According to PBEsol, trigonal Ti<sub>8</sub>Al<sub>4</sub>CN<sub>3</sub> (P-3m1) (under biaxial strain of +2% in the (0001) plane) has an atomic volume of 13.4 A^3/atom.
According to MACE-MPA-0 (machine-learned potential), monoclinic PtNi<sub>7</sub>Si<sub>8</sub> (Cm) has an atomic volume of 12.5 A^3/atom.
At the SevenNet-l3i5 (machine-learned potential) level, hexagonal MgTiN<sub>2</sub> (P6<sub>3</sub>/mmc) shows an atomic volume of 10.1 A^3/atom.
According to WC, cubic Ti<sub>3</sub>AlN (Pm-3m) (under biaxial strain of -0.75% in the (001) plane) has an atomic volume of 13.6 A^3/atom.